First-principles data

r2SCAN+rVV10 run on P42/mnm RuO2(100)/P21/c As2Se3(010) junction (remark: this method failed a lab check: work of separation) finished: ideal work of separation (W_sep) = 0.75 J/m2
HSE06 with spin–orbit coupling run on Al0.625In0.375P/GaP0.375As0.625 interface on a (001) GaAs substrate finished: conduction band step from Al0.625In0.375P to GaP0.375As0.625 = 0.151 eV, valence band step from GaP0.375As0.625 to Al0.625In0.375P = -0.687 eV, calculated energy gap of Al0.625In0.375P = 2.141 eV, calculated energy gap of GaP0.375As0.625 = 1.605 eV
r2SCAN+rVV10 run on Pm-3m NdZn(100)/P-1 Mg2V2O7(001) junction (remark: this method failed a lab check: work of separation) finished: ideal work of separation (W_sep) = 2.58 J/m2
r2SCAN+rVV10 run on P-1 HfZrO4(101) [baddeleyite (-101)] on Fmmm Rb2P3(111) finished: ideal work of separation (W_sep) = 0.51 J/m2, shortest interfacial contact distance = 2.64 Å, interface dipole barrier = 1.47 eV
r2SCAN+rVV10 with HSE06 band edges run on Cmcm Sr3Sn2O7(100)/Ibam SiS2(010) interface finished: valence band step from SiS2 to Sr3Sn2O7 = 1.95 eV, conduction band step from SiS2 to Sr3Sn2O7 = 2.20 eV
DFT (r2SCAN) run on substitutional S on the N site at the In0.25Ga0.75N/GaN(0001) interface, 2.85×10¹⁴ cm⁻² finished: ΔE (substituting for N in bulk GaN, relative to the main interface site) = 0.49 eV, energy change on moving the dopant from the main interface site to the N site in the sixth atomic layer on the GaN side = 0.44 eV, impurity energy on the N sublattice in the fourth atomic plane of GaN, referenced to the principal interfacial site = 0.38 eV, relative energy (N site in the 2nd atomic layer of GaN vs. main interface site) = 0.25 eV, ΔE vs. main interface site (N site, In0.25Ga0.75N atomic layer 1) = 0.00 eV, ΔE (substituting for N in bulk In0.25Ga0.75N, relative to the main interface site) = 0.14 eV
r2SCAN+rVV10 run on Fd-3m La2Hf2O7(110) on Fm-3m Rh(110) (remark: this method missed its lab check) finished: film's out-of-plane static permittivity = 25.1
r2SCAN+rVV10 with HSE06 band edges run on P63/mmc MoSe2(0001) on R-3m La2GeI2(0001) finished: valence band step from La2GeI2 to MoSe2 = -0.33 eV, conduction band step from La2GeI2 to MoSe2 = 0.43 eV
r2SCAN+rVV10 run on Fm-3m TaC(100)/Pm-3m CuAu3(100) junction finished: ideal work of separation (W_sep) = 2.22 J/m2, shortest interfacial contact distance = 2.00 Å, work function difference (TaC minus CuAu3) = -1.39 eV
r2SCAN with HSE06 band edges run on ZrNi on AlP(001) (remark: this method failed its lab check) finished: n-type barrier height = 0.61 eV, p-type barrier height = 1.64 eV
r2SCAN+rVV10 run on Im-3m Mo(110)/Pm-3m YAg(110) junction finished: ideal work of separation (W_sep) = 3.30 J/m2, shortest interfacial contact distance = 2.88 Å, work function difference (Mo minus YAg) = 1.38 eV
r2SCAN+rVV10 with HSE06 band edges run on HfNBr on phosphorene (remark: this method failed a lab check: barrier for holes) finished: valence band step from HfNBr to phosphorene = 1.612 eV